* LaYRu₄ (space group F-43m), neutral Ru_Y defect, 24-atom supercell, referenced to the pure elements: optPBE-vdW (remark: doubtful: it includes the strain energy of another functional's geometry) ΔEf 3.2 eV
* Cd8S7Se (space group P3m1), neutral S vacancy (site 5 of 7), 48-atom cell, from the pure elements: PBEsol+D3(BJ) (remark: doubtful: it includes the strain energy of another functional's geometry) ΔEf 4.0 eV
* Zr₂MoCu (space group Fm-3m), neutral Hᵢ defect, 32-atom supercell, referenced to the pure elements: DFT-HSE06 (remark: doubtful: it includes the strain energy of another functional's geometry) ΔEf -0.4 eV
* Ag₂PbGeS₄ (space group Ama2), neutral Ge_Pb defect, 32-atom supercell, referenced to the pure elements: TM (remark: doubtful: it includes the strain energy of another functional's geometry) ΔEf 1.3 eV
* V4AuSiC2 (space group P-6m2), neutral C-on-Si antisite, 32-atom cell, from the pure elements: rMS-RPBEl (remark: doubtful: it includes the strain energy of another functional's geometry) ΔEf 2.7 eV
* NbMo3S3Se5 (space group Cm), neutral S vacancy (next to 3 Mo), 24-atom cell, from the pure elements: DFT-HSE06 (remark: doubtful: it includes the strain energy of another functional's geometry) ΔEf 3.4 eV
* In₃AlP₂As₂ (space group C2), neutral V_Al defect, 32-atom supercell, referenced to the pure elements: DFT-r2SCAN ΔEf 4.8 eV
* HfZrNb₂N₄ (space group P3m1), neutral V_Hf defect, 32-atom supercell, referenced to the pure elements: DFT-HSE06 (remark: doubtful: it includes the strain energy of another functional's geometry) ΔEf 3.1 eV
* V5Ga2Si (space group Fmmm), neutral Si-on-Ga antisite, 32-atom cell, from the pure elements: DFT-HSE06 (remark: doubtful: it includes the strain energy of another functional's geometry) ΔEf -1.2 eV
* Sr2Nb2O7 (space group C2/m), neutral O vacancy (2-fold site), 33-atom cell, from the pure elements: DFT-r2SCAN ΔEf 5.8 eV
* ZrTiTa₂N₄ (space group Pmm2), neutral Ta_Ti defect, 32-atom supercell, referenced to the pure elements: MS-PBEl (remark: doubtful: it includes the strain energy of another functional's geometry) ΔEf 1.4 eV
* Ta₅W₂ (space group R-3m), neutral Ta_W defect, tungsten-rich, 28 atoms/cell: DFT-HSE06 (remark: doubtful: it includes the strain energy of another functional's geometry) ΔEf 0.4 eV
* Ca₂Ir₄ZnP₃ (space group P-4m2), neutral Zn_P defect (5-fold site), 30-atom supercell, referenced to the pure elements: DFT-HSE06 (remark: doubtful: it includes the strain energy of another functional's geometry) ΔEf 1.1 eV
* YPd₆Sb₄ (space group P-6m2), neutral Xeᵢ defect, 33-atom supercell, referenced to the pure elements: DFT-r2SCAN ΔEf 5.8 eV
* TaPd₉Zn₂ (space group P4/mmm), neutral V_Pd defect (site 1 of 4), 48-atom supercell, referenced to the pure elements: SevenNet-0 (machine-learned potential) ΔEf 1.5 eV
* ScAuO₃ (space group Cmmm), neutral Liᵢ defect, 30-atom supercell, referenced to the pure elements: BEEF-vdW (remark: doubtful: it includes the strain energy of another functional's geometry) ΔEf -1.9 eV
* MoIr₅Al₄ (space group P4/mmm), neutral Al_Mo defect, 40-atom supercell, referenced to the pure elements: DFT-PBEsol ΔEf 0.0 eV
* ScMnAlS₄ (space group Imma), neutral V_Sc defect, 28-atom supercell, referenced to the pure elements: DFT-PBEsol ΔEf 5.5 eV
* Rb₂TcF₆ (space group P-3m1), neutral V_Rb defect, 27-atom supercell, referenced to the pure elements: r2SCAN+D3(BJ) ΔEf 4.1 eV
* Ca₂Pt₄ZnSn₃ (space group P-4m2), neutral V_Sn defect (5-fold site), 30-atom supercell, referenced to the pure elements: DFT-r2SCAN ΔEf 1.9 eV
* W6PCl17 (space group Imm2), neutral Cl vacancy (site 2 of 8), 24-atom cell, from the pure elements: optB88-vdW (remark: doubtful: it includes the strain energy of another functional's geometry) ΔEf 3.4 eV
* Pt12AgZn3 (space group P4/mmm), neutral Pt vacancy (site 5 of 5), 32-atom cell, from the pure elements: DFT-PBEsol ΔEf 1.4 eV
* ordered InAs₀.₅Sb₀.₅ (space group P1), neutral V_Sb defect (site 2 of 2), 32-atom supercell, referenced to the pure elements: r2SCAN+D3(BJ) (remark: doubtful: it includes the strain energy of another functional's geometry) ΔEf 2.7 eV
* Sr₂InTaO₆ (space group C2/m), neutral Liᵢ defect, 30-atom supercell, referenced to the pure elements: TPSS (remark: doubtful: it includes the strain energy of another functional's geometry) ΔEf 2.4 eV
* RaGaAs (space group P3m1), neutral As_Ga defect, 27-atom supercell, referenced to the pure elements: DFT-r2SCAN (remark: doubtful) ΔEf 0.1 eV
* RhPt₂B (space group Pmmn), neutral Pt_Rh defect, 32-atom supercell, referenced to the pure elements: BEEF-vdW (remark: doubtful: it includes the strain energy of another functional's geometry) ΔEf 0.1 eV
* In6AlSb7 (space group Imm2), neutral Sb vacancy (site 1 of 4), 28-atom cell, from the pure elements: PET-OMAD-S (machine-learned potential) ΔEf 2.1 eV
* LiRaAgAs₂ (space group I-4m2), neutral V_Ra defect, 25-atom supercell, referenced to the pure elements: TPSS (remark: doubtful: it includes the strain energy of another functional's geometry) ΔEf 3.2 eV
* KNa₂ScI₆ (space group R3), neutral V_I defect (site 1 of 2), 30-atom supercell, referenced to the pure elements: r2SCAN+D3(BJ) (remark: doubtful: it includes the strain energy of another functional's geometry) ΔEf 3.2 eV
* Pd₂Au₅Ag (space group Pbam), neutral V_Au defect (site 2 of 3), 32-atom supercell, referenced to the pure elements: DFT-PBEsol ΔEf 1.3 eV
* Sn3PtS7Te (space group R3m), neutral S vacancy (site 2 of 3), 24-atom cell, from the pure elements: DFT-HSE06 ΔEf 1.4 eV
* In₃Ga₂AlP₆ (space group Pm), neutral V_Ga defect (site 2 of 2), 24-atom supercell, referenced to the pure elements: DFT (LDA) (remark: doubtful: it includes the strain energy of another functional's geometry) ΔEf 4.6 eV